Compound; Space group; expt.; Theory; Remark; E_f [eV/atom]
tetragonal WCo2Cu; I4/mmm; -; HSE06; doubtful: a missing or small moment may come from starting with too little spin, or none; 0.48
rhombohedral CsNa2RhCl6; R-3; -; MACE-MPA-0 (machine-learned potential); -; -1.50
tetragonal MgHg2Zn2Se5; I-4m2; -; HSE06; -; -0.74
orthorhombic tin triphosphide; Pmm2; -; LDA; -; 0.07
monoclinic silver bismuthate; C2/m; -; HSE06; -; -0.50
Mg2Pd3Ga; P-3m1; -; HSE06; -; -0.87
monoclinic Li2LaYSe4; P2/m; -; MACE-MPA-0 (machine-learned potential); -; -1.72
rhombohedral Ge2Pb7C; R3m; -; PBEsol; -; 0.66
CaGa2SiP4; I-42m; -; SevenNet-0 (machine-learned potential); -; -0.46
trigonal MoNb4CN4; P3m1; -; r2SCAN; -; -0.97
rhombohedral CoPt; R-3m; CoPt (P4/mmm): formation enthalpy -26.8 kJ/mol (ordered); PET-OMat-S (machine-learned potential); -; -0.01
rhombohedral V3Mo3Ni2; R32; -; PET-OMat-S (machine-learned potential); -; -0.09
orthorhombic calcium selenogallate; Cccm; -; PBEsol; -; -1.00
TiTaNbAl9; Fmm2; -; GAM; -; -0.40
CsBeBrCl2; Cc; -; PBEsol+D3(BJ); doubtful: it includes the strain energy of another functional's geometry; -1.78
TaNb2AsSb2; Imm2; -; LDA; doubtful: it includes the strain energy of another functional's geometry; -0.29